Crystal, Symmetry, System, Method, Remark, Result
RhCoCu2Al6, P3m1, "(11-20) surface, 4.1 Å film", vdW-DF, doubtful, mean density of states in a window of roughly ±0.2 eV centred on EF 0.595 states/eV per atom
tetragonal AgSr4(001), I4/m, 8.1 Å film, HSE06, doubtful, mean density of states in a window of roughly ±0.2 eV centred on EF 0.794 states/eV per atom
hexagonal InPd2La3Mg3(10-10), P-62m, 19.6 Å film, MS-B86bl, -, mean density of states in a window of roughly ±0.2 eV centred on EF 0.784 states/eV per atom
Sn3Te, P4/mmm, "(110) surface, 9.2 Å film", PBEsol, doubtful, mean density of states in a window of roughly ±0.2 eV centred on EF 0.536 states/eV per atom
tetragonal AgAu8(110), I4/mmm, 12.2 Å film, WC, -, mean density of states in a window of roughly ±0.2 eV centred on EF 0.321 states/eV per atom
tetragonal AlIn8(100), I4/mmm, 15.2 Å film, LDA, doubtful, mean density of states in a window of roughly ±0.2 eV centred on EF 0.504 states/eV per atom
PtNb4Ta5, -, "slab cut parallel to the (110) plane, about 9 Å thick ({110} on the underlying cubic axes), with Zr for the outermost Nb", PBEsol, -, mean density of states in a window of roughly ±0.2 eV centred on EF 1.275 states/eV per atom
tetragonal Ga4NiTi5(101), P4/mmm, 11.0 Å film, r2SCAN, -, mean density of states in a window of roughly ±0.2 eV centred on EF 0.659 states/eV per atom; near-EF spin polarization 9.28 %; largest atomic spin magnetic moment 1.340 Bohr magnetons
orthorhombic Fe5As, Cmmm, -, r2SCAN, doubtful: it relaxed to a cell whose proportions differ from the given one's by over 8%, mean density of states in a window of roughly ±0.2 eV centred on EF 0.657 states/eV per atom; near-EF spin polarization -45.71 %; largest atomic spin magnetic moment 2.868 Bohr magnetons
tetragonal AlAgCoTi(110), P4mm, 12.1 Å film, HSE06, -, mean density of states in a window of roughly ±0.2 eV centred on EF 0.487 states/eV per atom
MnFe3Co, -, "(010) film, about 8 Å thick (on the ordered crystal's own axes), with Pd for the outermost Mn", HSE06, -, mean density of states in a window of roughly ±0.2 eV centred on EF 0.400 states/eV per atom; near-EF spin polarization -46.31 %; largest atomic spin magnetic moment 3.584 Bohr magnetons
orthorhombic InZr4Sc(010), Cmmm, 14.1 Å film, HSE06, -, mean density of states in a window of roughly ±0.2 eV centred on EF 1.272 states/eV per atom
orthorhombic Mn2YPN(100), Cmcm, 5.4 Å film, r2SCAN, -, mean density of states in a window of roughly ±0.2 eV centred on EF 0.515 states/eV per atom; near-EF spin polarization -0.05 %; largest atomic spin magnetic moment 3.130 Bohr magnetons
Hf2TiSe2Te4, C2/m, "sheet, 2 layers", r2SCAN+D3(BJ), -, mean density of states in a window of roughly ±0.2 eV centred on EF 0.211 states/eV per atom
rhombohedral Pd4Sc2LaMg(11-20), R-3m, 4.6 Å film, r2SCAN+D3(BJ)-ATM, -, mean density of states in a window of roughly ±0.2 eV centred on EF 0.715 states/eV per atom
Mg5HfAu6, C2/m, "(100) surface, 20.9 Å film", r2SCAN+SOC, -, mean density of states in a window of roughly ±0.2 eV centred on EF 0.362 states/eV per atom
tetragonal InLa4Te3(100), I4/mmm, 6.4 Å film, r2SCAN+SOC, -, mean density of states in a window of roughly ±0.2 eV centred on EF 0.529 states/eV per atom
Au5Ag6Ga, -, "(001) film, about 12 Å thick ({110} on the underlying tetragonal axes), with Cd for the outermost Ag", HSEsol, -, mean density of states in a window of roughly ±0.2 eV centred on EF 0.255 states/eV per atom
rhombohedral ZnPtSrBa, R3m, -, PBEsol, -, mean density of states in a window of roughly ±0.2 eV centred on EF 0.671 states/eV per atom; Voigt–Reuss–Hill shear modulus 8.84 GPa; E_VRH 23.54 GPa; elastic constant C11 56.79 GPa; elastic constant C12 32.58 GPa; elastic constant C13 9.41 GPa
tetragonal RuNb5(110), P4/mmm, 9.1 Å film, r2SCAN+D3(BJ), -, mean density of states in a window of roughly ±0.2 eV centred on EF 1.064 states/eV per atom
CuAl2-type NiTa2(100), -, 6.2 Å film, mBEEF, -, mean density of states in a window of roughly ±0.2 eV centred on EF 1.115 states/eV per atom
SrMg2PtGa, -, "(100) film, about 9 Å thick, with In for the outermost Ga", HISS, -, mean density of states in a window of roughly ±0.2 eV centred on EF 0.457 states/eV per atom
trigonal Cu4AgNi, P-3m1, -, HISS, -, mean density of states in a window of roughly ±0.2 eV centred on EF 0.209 states/eV per atom; near-EF spin polarization 1.58 %; largest atomic spin magnetic moment 1.151 Bohr magnetons
monoclinic Cu9ScCa2(100), C2/m, 8.2 Å film, HSE06, -, mean density of states in a window of roughly ±0.2 eV centred on EF 0.387 states/eV per atom
monoclinic Al2Pd8Sb(100), C2/m, 13.2 Å film, optB88-vdW, -, mean density of states in a window of roughly ±0.2 eV centred on EF 0.403 states/eV per atom
Pt3La3P2, -, "slab cut parallel to the (001) plane, about 8 Å thick (on the ordered crystal's own axes)", rMS-RPBEl, -, mean density of states in a window of roughly ±0.2 eV centred on EF 0.628 states/eV per atom
rhombohedral copper disulfide(10-10), R-3m, 8.4 Å film, HSE06, "doubtful: the cells may differ in a second way, such as a distortion that only some of them made, so their differences needn't come from the stated change", mean density of states in a window of roughly ±0.2 eV centred on EF 0.216 states/eV per atom
monoclinic WRb2F4Cl2, C2/m, -, r2SCAN, -, mean density of states in a window of roughly ±0.2 eV centred on EF 1.124 states/eV per atom
monoclinic Ni3CaSb2(100), C2/m, 21.3 Å film, TASK, -, mean density of states in a window of roughly ±0.2 eV centred on EF 0.624 states/eV per atom
tetragonal AlFeGe(001), P4/nmm, 16.4 Å film, PBEsol, -, mean density of states in a window of roughly ±0.2 eV centred on EF 0.610 states/eV per atom
monoclinic Nb3Ti2N5(010), C2/m, 4.3 Å film, HSEsol, doubtful, mean density of states in a window of roughly ±0.2 eV centred on EF 0.381 states/eV per atom
tetragonal SnCu2Sc2(101), P4/mbm, 4.7 Å film, PBEsol, -, mean density of states in a window of roughly ±0.2 eV centred on EF 1.067 states/eV per atom